crystal & space group & system & functional & remark & smallest Zn-O bond distance in the core region [Å] & d_max(Zn–O) at the core [Å] \\
\hline
hexagonal zinc oxide & P6₃mc & (a+c)-type threading dislocation, Burgers vector 1/3⟨11-23⟩, line along [0001], glide plane (1-100), core structure: 5/7 ring, dipole array with cores 18 Å apart & r2SCAN meta-GGA & not checked against measurements & 1.90 & 2.09 \\